Computed values

Q: What does rev-vdW-DF2 give for N2 adsorbed on Al/Cu-terminated η2-CuAl(001) (axes b < c < a)?
A: The change in zero-point energy upon adsorption is 0.03 eV, the Bader charge on the adsorbate (net) is -0.30 e, the adsorption-induced work function change at a coverage of one adsorbate per 1.23 nm² is -0.03 eV and the wavenumber of the stiffest harmonic adsorbate mode is 2125 cm^-1.

Q: What does r2SCAN+rVV10 give for a free-standing (111) slab of polar orthorhombic (Pca21) HfO<sub>2</sub> with 10 cation layers (polar axis c, bare) (remark: not checked against measurements; includes the effect of the field from its faces' net charge)?
A: The half the slab's total excess 2D stress along the 7.11 Å lattice vector (tensile positive) is 1.87 N/m, the excess stress per surface transverse to the 7.11 Å cell edge (positive values tensile) is 2.51 N/m and the absolute off-diagonal in-plane component of the excess stress tensor per face, with one axis along the 7.11 Å cell edge is 0.02 N/m.

Q: What does HSE06 ΔSCF on r2SCAN+rVV10 geometries give for an O atom (in C6H15HfO3; bonded to C and Hf; one of 3 alike) of the adsorbed product of the step O-H* + Hf(OEt)4 → O-Hf(OEt)3* + EtOH on α-cristobalite SiO2(101) with 4.9 single silanols per nm² (coverage 0.61 per nm²) (remark: not checked against measurements; the product may have lower forms)?
A: The core-level O 1s binding-energy shift (relative to O bonded to C and Hf in gaseous Hf(OEt)4, a mean over 4 such atoms) is -0.02 eV.

Q: What does r2SCAN meta-GGA give for vacancy-mediated iridium diffusion in ZrSi<sub>2</sub> (zirconium disilicide) (space group Cmcm, orthorhombic) (on Si's site, paired with a vacancy of Si, axes c < a < b)?
A: The iridium Bader net charge in the minimum-energy state is -1.34 e, the magnetic moment of Ir in the lowest-energy state is 0 Bohr magnetons, the relaxation volume in the lowest-energy state is -3.0 Å³, the closest Ir-Si contact in the lowest-energy structure is 2.51 Å and the closest Ir-Zr contact in the lowest-energy structure is 2.82 Å.

Task: estimate the r2SCAN+rVV10 result for OH on GaN(0001) with a 3/4-monolayer H termination on surface Ga (25% of top Ga uncapped) (coverage 0.95 per nm², intact) (remark: a self-trapped state could be lower; the gap nearly closes, so it's sensitive to the cell and method; the slab has an unscreened polarization field; at best metastable, as a reacted form is lower in r2SCAN+rVV10; a bond of the surface opens).
Answer: E<sub>def</sub>(surface) 0.89 eV, adsorbate contribution to the deformation energy 0.01 eV, interaction energy of the deformed adsorbate and surface -2.85 eV, nonlocal vdW term of the adsorption energy -0.10 eV, change in zero-point energy upon adsorption 0.12 eV and maximum adsorbate vibrational wavenumber (harmonic approximation) 3835 cm^-1

Task: estimate the DD-RSH-CAM result for palladium at the gallium position in ordered Ga<sub>0.5</sub>Al<sub>0.5</sub>Sb (space group P-4m2, tetragonal) (an ordered alloy) (remark: spin-orbit coupling matters here, and is left out; may be too deep; less sure for a partly filled d or f shell; a lower state may be missing).
Answer: acceptor ionization energy (−/0) 0.45 eV, acceptor level (−/0) below E<sub>c</sub> 0.71 eV, double acceptor level (2−/−) above E<sub>v</sub> 0.82 eV and double acceptor level (2−/−) below E<sub>c</sub> 0.34 eV

Task: estimate the r2SCAN meta-GGA result for substitutional C at the O site with added H near the interface between amorphous Al<sub>2</sub>O<sub>3</sub> and bixbyite In<sub>2</sub>O<sub>3</sub>(001) (6.2 Å into the bixbyite In2O3 from interface 1) (remark: one site in one model; one charge is only metastable; the same calculation in HSE06 missed its lab check).
Answer: E<sub>V</sub>-referenced ε(+1/0) of bixbyite In<sub>2</sub>O<sub>3</sub> 1.70 eV

Q: What does r2SCAN meta-GGA give for the C-S pair (interstitial C and S on Ru's site) in Ru (space group P63/mmc) (96-site supercell)?
A: The C–S separation in the most stable configuration found is 1.77 Å.

Task: estimate the DD-RSH-CAM result for Ce on Pb's site in tetragonal PbTiO3 (space group P4mm) (remark: not checked against measurements).
Answer: emission FWHM at 300 K for electron capture in charge state +2 0.71 eV

Task: estimate the rev-vdW-DF2 result for a stack of MoS2, MoS2 and WS2 (bottom to top) in AbA BcB AbA stacking (sites lettered from the bottom, anions in capitals, strained to a common lattice) (remark: not checked against measurements; this method probably binds layers somewhat too strongly).
Answer: interlayer binding energy per interface 22.63 meV Å⁻²

Task: estimate the PBEsol with a finer k-mesh on r2SCAN+rVV10 geometries result for the Al/o-ZrO<sub>2</sub>/Al stack in short circuit ((001)-oriented Pca2_1 film, (110)-oriented metal) (8 cation planes thick, fcc Al strained to fit the film, abrupt single-domain model, polarization counted from cubic fluorite, polarized from bottom to top, with one O moved from the film's outermost layer into the electrode at the top interface, one per 80 Å², neutral cell) (remark: the same calculation in r2SCAN+rVV10 missed its lab check; the electrode is strained by up to 6.5%; an electrode reconstructed).
Answer: ΔE for O transfer (film → electrode) 0.37 eV

Q: What does DFT (PBEsol) give for the band of the antisymmetric C-H stretch of CH3 bonded to C (the 3rd highest in wavenumber of 3 such; one mode per cell) at the reacting site after the step ZnEt2 → ZnEt* + Et* on bare Mo(110) (1.1 nm² cell) (remark: such values missed their lab check in r2SCAN+rVV10; the product may have lower forms)?
A: The harmonic normal-mode frequency is 2969 cm^-1.

Task: estimate the rev-vdW-DF2 result for SiH2Cl2 adsorbed on Si-terminated TaSi2(10-12) precovered with 6.5 I per nm² (1.53 nm² cell) (remark: this method missed its lab check on clean surfaces; the surface itself rearranges; an adsorbed state may be short-lived; it may split as it lands; the search may have missed a lower arrangement of the layer; it binds differently on the clean surface).
Answer: change in adsorbate binding energy from the clean surface (positive = weakened, negative = strengthened) 0.53 eV

Task: estimate the optB88-vdW//rev-vdW-DF2 result for CH<sub>3</sub>* on Al/Rh-terminated RhAl(110) precovered with 5.9 Al(CH<sub>3</sub>)/nm² (1.01 nm² cell) (remark: the same calculation in rev-vdW-DF2 missed its lab check on clean surfaces; the layer rearranges into a higher form than its reference, and a lower one may exist).
Answer: ΔE<sub>ads</sub> (negative for stable adsorption) -1.17 eV and change in adsorbate binding energy from the clean surface (positive = weakened, negative = strengthened) 0.66 eV

Q: What does r2SCAN with a full core hole give for an O atom (neighbours Ga at 1.90 Å (which has 4 O), Ga at 1.95 Å (4 O), Zn at 2.11 Å (4 O), In at 2.27 Å (6 O)) in low-density amorphous structure of InGaZnO<sub>4</sub> at 5.24 grams per cubic centimetre (defect-free, quenched sample 6, 1 eV broadening, energy scale calibrated to ZnO's measured peak) (remark: not checked against measurements; a learned potential made the glass)?
A: The O K-edge σ<sub>abs</sub> at peak 1 of 2 is 1.16 Mb and the X-ray absorption cross-section σ at the 2nd of 2 O K-edge peaks is 1.42 Mb.

Q: What does HSE06 on r2SCAN geometries give for an O atom (neighbours Ga at 1.87 Å (which has 4 O), Ga at 1.92 Å (5 O), In at 2.10 Å (6 O); 2.48 Å from the defect) at an O vacancy (charge +2; the missing O was bonded to 1 In and 2 Ga; nearest metals Ga at 2.1 Å, In at 2.2 Å, Ga at 2.6 Å, Ga at 2.8 Å and In at 3.6 Å) in non-crystalline In-Ga oxide of metal composition In:Ga = 2:1 (remark: such values missed their lab check; a learned potential made the glass; includes a lasting rearrangement of the glass)?
A: The ¹⁷O NMR quadrupolar coupling parameter C_Q is 5.45 MHz and the quadrupolar asymmetry is 0.26.

Task: estimate the r2SCAN on HSE06 geometries result for a pair made of titanium at the gallium position and beryllium at the gallium position in β-gallium oxide (charge +1, spin 1/2, on the Ga site with 4 O at a mean 1.84 Å and the Ga site with 6 O at a mean 2.00 Å, about Cs symmetry, nucleus: Ti with 6 O at 1.87 to 2.10 Å, part of the defect, 3.51 Å from the atom with the most spin) (remark: transition-metal guests' couplings missed their lab check; in a test radical the isotropic part was over 25% off the all-electron value).
Answer: ⁴⁷Ti isotropic hyperfine coupling constant -0.01 MHz and ⁴⁷Ti anisotropic hyperfine coupling b (A∥ = a + 2b) -0.09 MHz

Q: What does LAK on r2SCAN geometries give for a Zn atom (bonded to 4 O at 1.94 to 1.99 Å) in non-crystalline In-Zn oxide of metal composition In:Zn = 2:1 (defect-free, quenched sample 3) (remark: such values missed their lab check; a learned potential made the glass)?
A: The nuclear quadrupole coupling constant C_Q of ⁶⁷Zn is -8.8 MHz.

Task: estimate the r2SCAN+rVV10 result for polar orthorhombic (Pca21) Hf0.25Zr0.75O2 with Al on 6.25% of the cation sites and compensating vacancies on 1.56% of the O sites (stress-free, one quasi-random Zr23Hf7Al2O63 cell, single domain, axis 1 the long one and 3 along the polarization as counted from fluorite) (remark: not checked against measurements; functionals disagree widely).
Answer: piezoelectric coefficient e<sub>33</sub> -1.37 C/m2

Q: What does r2SCAN+rVV10 give for Cl<sub>2</sub> on an isolated monolayer of WS<sub>2</sub> (coverage 0.72 per nm², intact)?
A: The Bader charge on the adsorbate (net, positive for electron loss) is -0.09 e and the adsorption-induced change in vacuum level, ΔE<sub>vac</sub> is 0.27 eV.

Q: What does HSE06 hybrid DFT give for the nitrogen vacancy with added hydrogen near the interface of pseudomorphic Al<sub>0.25</sub>Ga<sub>0.75</sub>N on GaN(0001) (1.0 Å into the Al0.25Ga0.75N from interface 1, the Ga face, (0001), of GaN against Al0.25Ga0.75N) (remark: one site in one model)?
A: The spin-only total magnetic moment of the supercell, charge state +1 is 1 Bohr magnetons, the nearest-neighbour distance of the H atom (H–Ga), q = +1 is 1.773 Å, the partial charge of the hydrogen atom from intrinsic atomic orbitals, charge state +1 is -0.14 e and the max. Hirshfeld spin per atom (Ga, q = +1) is 0.22 Bohr magnetons.

Q: What does r2SCAN meta-GGA give for a pair made of a hydrogen interstitial defect and nitrogen at the oxygen position in tetragonal germanium dioxide (charge +1, Cs symmetry, atom: the defect's N, with 3 Ge as neighbours)?
A: The highest single-atom vibrational wavenumber with all other atoms frozen is 751 cm^-1, the Einstein wavenumber along the intermediate principal axis (all other atoms fixed) is 685 cm^-1 and the lowest principal Einstein frequency of the atom with the rest of the lattice held fixed is 438 cm^-1.

Q: What does r2SCAN ΔSCF on r2SCAN+rVV10 geometries give for a surface Al atom (bonded to 3 N; 2.0 Å below the adsorbate-free surface's top heavy atom) beside intact adsorbed SiH2Cl2 on AlN(0001) with 0.75 F per top-layer Al atom (coverage 1.00 per nm²) (remark: its lab check passed, but had no case like this; the slab has an unscreened polarization field; the slab's own field lowers the top's lines by roughly 0.55 eV against the substrate's; at best metastable, as a reacted form is lower; a bond of the surface opens)?
A: The Al 2p3/2 CLS relative to the substrate component is 0.69 eV and the Al 2p3/2 core-level shift excluding final-state screening, relative to the same line of the substrate is 0.48 eV.

Q: What does rev-vdW-DF2 give for the reaction SiH3CH3* → SiH2CH3* + H* on Ni-terminated δ-Ni2Si(100) (axes b < a < c) precovered with 2.9 PF3 per nm² (1.05 nm² cell) (remark: this method missed its lab check on clean surfaces' barriers; it may split as it lands; the layer rearranges into a higher form than its reference, and a lower one may exist)?
A: The activation energy from the adsorbed reactant is 0.26 eV.

Q: What does DD-RSH-CAM give for a chromium interstitial defect in ordered Hf<sub>0.5</sub>Zr<sub>0.5</sub>O<sub>2</sub> (space group P2<sub>1</sub>, monoclinic) (an ordered alloy) (remark: a lower state may be missing; this method missed its lab check on levels)?
A: The zero-phonon transition energy for hole capture by the q = +2 defect is 4.51 eV, the relaxation energy E<sub>rel</sub> (hole capture, initial charge +2) is 2.37 eV, the mean phonon energy E<sub>ph</sub> for capture of a hole by the +2 charge state is 51 meV, the lower-bound Huang-Rhys factor for capture of a hole by the defect with charge +2 is 46.2, the classical barrier ΔE<sub>b</sub> for non-radiative hole capture in the +2 charge state is 0.49 eV and the luminescence peak if a centre of charge +2 captures a hole radiatively is 2.15 eV.

Task: estimate the DD-r2SCAN result for nickel at the zirconium position in monoclinic zirconia (net spin 2 μB at charge +2 and 1 μB at charge +1, in a metastable form at charge +2) (remark: the same atoms are lower as another defect; such values missed their lab check).
Answer: ħω_eff, charge state q = +2, along the +2/+1 configuration coordinate 33 meV, energy released on relaxing charge state +1 from the equilibrium geometry of charge state +2 to its own 1.33 eV, Huang–Rhys factor on the q = +1 potential energy surface, starting from the q = +2 structure 32, ħω_eff, charge state q = +1, along the +2/+1 configuration coordinate 37 meV and emission FWHM at 0 K for electron capture in charge state +2 0.58 eV

Q: What does DFT (PBEsol) give for interstitial C at the Σ7 (321)[-111] symmetric tilt grain boundary in bcc W (one C atom per 0.38 nm² of boundary, pulled along its normal at 0 K with the lateral lattice held, 60-site bicrystal 5.5 Å across at its narrowest with boundaries 13 Å apart) (remark: not checked against measurements; usually a few % past an instability)?
A: The peak normal stress σ<sub>max</sub> in an ab initio tensile test is 34.5 GPa.

Q: What does r2SCAN+rVV10 give for the ligand transfer F* + TiCl4 → Cl* + TiFCl3, which hands Cl to a top Sn atom (originally bonded to 6 F; already with 2 Cl in place of as many F) on SnF4(001) (1.65 nm² cell)?
A: The zero-point energy correction to the activation barrier, relative to the adsorbed state is 0.02 eV, the zero-point contribution to the energy of the transition state above the separated reactants is 0.03 eV, the zero-point energy change upon adsorption prior to reaction is 0.02 eV and the ZPVE correction to ΔE<sub>rxn</sub> (separated products relative to separated reactants) is 0.01 eV.

Q: What does PBE0-D3(BJ)/SMD//B3LYP-D4 give for the aqueous cleavage of the Si-C bond of SiF<sub>3</sub>-C<sub>6</sub>H<sub>5</sub> (a cluster model of a low-k film, as made or after a plasma) by F⁻ (3 further explicit waters, etchant at 1 mol/L, associative path) (remark: this method missed its lab check)?
A: The activation free energy at 25 °C (largest rise from the reactants or any earlier minimum) is 112.6 kJ/mol and the log10 of the Eyring rate constant per bond (s⁻¹) at 25 °C and 1 M etchant is -6.9.

Task: estimate the LAK on r2SCAN geometries result for the F-43m GaAs host with mercury incorporated at 1.56% of the gallium lattice positions (3.4×10²⁰ cm⁻³) (periodic array of neutral dopants, at the undoped r2SCAN lattice, no spin-orbit coupling) (remark: not checked against measurements).
Answer: height of the L valley above the bottom of the conduction band in the pure host 0.271 eV and conduction valley shift (E<sub>L</sub> − E<sub>c</sub>)_doped − (E<sub>L</sub> − E<sub>c</sub>)_undoped 0.007 eV

Task: estimate the DD-PBE0 on HSE06 geometries result for Pd on Sn's site in rutile SnO2 (space group P42/mnm) (charge +1, spin 1/2, about C2v symmetry, nucleus: Pd with 6 O at 1.95 to 2.00 Å, part of the defect, 1.95 Å from the atom with the most spin).
Answer: spin density integrated over the atom's Voronoi cell 0.147 electrons

Task: estimate the RPBE result for grain boundary diffusion of Ge along the Σ5 (310)[001] symmetric tilt grain boundary in fcc Au (remark: the same calculation in r2SCAN missed its lab check).
Answer: ΔE<sub>seg</sub> (reference: most stable solute site in bulk Au, negative = segregation favored) -0.39 eV